Simulation summary

non-polar orthorhombic (Pbcn) HfO2 with Mg on 3.12% of the cation sites and compensating vacancies on 1.56% of the O sites, clamped to the polar phase's (001) plane at -1% biaxial strain, in its own lowest orientation, one quasi-random Hf31MgO63 cell by HSE06 on r²SCAN+rVV10 geometries (remark: not checked against measurements) -> shift of the highest occupied level from its position in the polar Pca2_1 film, using anion alignment -0.34 eV, conduction band edge relative to that of the polar Pca21 film, with levels aligned at the anions -0.15 eV
SiO2 (amorphous, dried, strained exposed Si, 1.4 free OH/nm²), reaction MoOCl4 → MoOCl4* (with its Mo=O added across a bond of the surface's Si, which opens), 1.45 nm² surface unit cell by r²SCAN+rVV10 (remark: not checked against measurements; one patch of a glass that a learned potential made; the slab has a lower form) -> ΔE_rxn (separated reactants → adsorbed products) -1.56 eV
In DB (neighbors: 2 As, 1 O) near the HfO2/InAs(001) interface (In-terminated InAs), 0.3 Å into the InAs from interface 1, the upper cation-terminated (001) face of InAs against HfO2, total charge 0, reaction: In• + H2 → In-H + H by r²SCAN + transition-state theory with a kT/h prefactor (remark: one path at one site in one model; the released atom ends up bonded, not free; an end point may not be fully relaxed; not checked against measurements) -> log10 k_f (k_f in s⁻¹, ZPE-corrected) at 125 °C -2.0, log10 k_f (k_f in s⁻¹, ZPE-corrected) at 400 °C 4.3
C1 Re2 in P63/mmc, no. 194, monocrystalline with (10-11) top facet, current flow in the plane of that facet and normal to [-12-10], zero surface specularity by r²SCAN + a Boltzmann size-effect model (remark: not checked against measurements; its bulk resistivity comes from a calculation that missed its lab check) -> thin-film resistivity at 295 K and 5 nm thickness 10.2 micro-ohm cm, thin-film resistivity at 295 K and 10 nm thickness 7.53 micro-ohm cm, thin-film resistivity at 295 K and 20 nm thickness 6.10 micro-ohm cm
loss of neutral OH from RuCl2(OH)⁻ to form RuCl2⁻ in the gas phase by ωB97M-V//ωB97X-D3(BJ) (remark: not checked against measurements) -> energy change on dissociation at 0 K 2.76 eV
removal of one fluorine atom from an isolated VF5 molecule to leave VF4 by PBE0-D3(BJ)//ωB97X-D3(BJ) (remark: not checked against measurements; a structure keeps a stray imaginary mode) -> bond strength (BDE, 0 K) 2.52 eV
the aqueous cleavage of the Si-O bond of Si(OSiH3)2(CH3)-OSiH3 (a cluster model of a low-k organosilicate) by H2SO4, 3 further explicit waters, etchant at 1 mol/L, its parts already together, associative path by ωB97M-V/SMD//B3LYP-D4 (remark: this method missed its lab check) -> gas-phase electronic component of the free-energy barrier at 25 °C 9.4 kJ/mol, continuum solvation component of the Gibbs free energy barrier at 25 °C 8.1 kJ/mol, ZPE correction to the activation free energy at 25 °C 3.1 kJ/mol, thermal correction to ΔH‡ at 25 °C (ZPE not included) -0.5 kJ/mol, entropy correction (-TΔS) to the Gibbs activation energy at 25 °C 62.3 kJ/mol
Mo_Si in IrSi(011) (Si termination, depth 1.5 Å), unit cell with b < a < c by rev-vdW-DF2 (remark: this method missed its lab check on pure metals; a whole plane shifted sideways, so it may depend on the slab's size) -> substitutional formation energy E_form (Mo supplied by solid molybdenum, Si removed to solid silicon) 2.05 eV
I in Immm, no. 71, r2SCAN-relaxed structure, a < b < c by r²SCAN + Boltzmann transport with a constant mean free path (remark: this method missed its lab check; without dispersion, so weakly bound layers or chains may lie too far apart; the lattice has imaginary phonons at 295 K in one or more functionals; a component's sign depends on the scattering that is assumed; so anisotropic that a polycrystal's value can lie far from the mean; numerically unsure, as it hardly conducts in one direction) -> ordinary low-field Hall coefficient R_H for B ∥ a at 295 K (negative for electrons) 12.7 ×10⁻¹⁰ m³/C, ordinary low-field Hall coefficient R_H for B ∥ b at 295 K (negative for electrons) 0.074 ×10⁻¹⁰ m³/C, ordinary part of the weak-field Hall coefficient at 295 K for H//c (R_H < 0 if electron-like) 2.36 ×10⁻¹⁰ m³/C, ordinary R_H at 295 K (low-field limit, directional average, negative if electron-like) 5.06 ×10⁻¹⁰ m³/C
monoclinic (P21/c) ZrO2 with Ti on 6.25% of the cation sites, clamped to the polar phase's (111) plane at +1% biaxial strain, in its own lowest orientation, one quasi-random Zr30Ti2O64 cell by r²SCAN+rVV10 -> volume per cation site 33.18 Å3, in-plane film stress, averaged over the two in-plane directions (tensile > 0) -4.5 GPa
gas-phase dissociation ZnEtF⁺ → ZnF⁺ + C2H5 by ωB97M-V//ωB97X-D3(BJ) (remark: not checked against measurements) -> energy change on dissociation at 0 K 2.60 eV
β-Si3N4 in P63/m, no. 176, S-for-N substitution (SN), N site with Si coordination number 3 and average bond distance 1.74 Å, supercell moment 1 μB for charge -2, 0 μB for charge -3, metastable atomic arrangement for charge -3 by DD-r²SCAN (remark: it has rearranged away from the named sites; one charge is never the lowest (negative U); such values missed their lab check) -> lattice relaxation energy in charge state -2, starting from the relaxed structure of charge state -3 1.12 eV, HR factor, q = -2, starting at the q = -3 geometry 30, energy of the effective phonon mode at charge -2, 1D configuration coordinate for the -2/-3 transition 33 meV, lattice relaxation energy in charge state -3, starting from the relaxed structure of charge state -2 1.07 eV, HR factor, q = -3, starting at the q = -2 geometry 22, energy of the effective phonon mode at charge -3, 1D configuration coordinate for the -2/-3 transition 42 meV
carbon–cobalt neutral-atom pair in isolation, lowest electronic state found, classical scattering, repulsive part of the potential, vs. center-of-mass energy by scalar-relativistic CCSD(T) (remark: not checked against measurements) -> σ_m at 100 eV 1.75 Å², σ_m at 300 eV 1.05 Å², σ_m at 1000 eV 0.498 Å², σ_m at 3000 eV 0.204 Å²
the gas-phase reaction Si(CH3)3(N(CH3)2) + cyclo[NHSiH2NHSiH2] → Si(CH3)3(cyclo[NSiH2NHSiH2]) + HN(CH3)2, second reactant: a molecular model of a silazane ring of two Si; surface modeled: silicon nitride by r²SCAN-D4//ωB97X-D3(BJ) (remark: not checked against measurements; a structure keeps a stray imaginary mode) -> ΔH‡ (298 K, singlet path, vs. separated reactants) 101.3 kJ/mol
the reaction MoOCl* → MoCl* + O* on Si-terminated tetragonal MoSi2(112) by rev-vdW-DF2 (remark: this method missed its lab check) -> E_a from the adsorbed reactant 1.03 eV
bare Cu(111), ordered monolayer of the thiol C6HF5S (R-SH → RS* + ½ H2, R = pentafluorophenyl), 3.64 molecules per nm², 2 per cell by r²SCAN+rVV10 on rev-vdW-DF2 geometries (remark: this kind of calculation missed its lab check; without the metal adatoms that real thiolates bind; such changes were mostly too negative) -> work function shift ΔΦ on coating 0.17 eV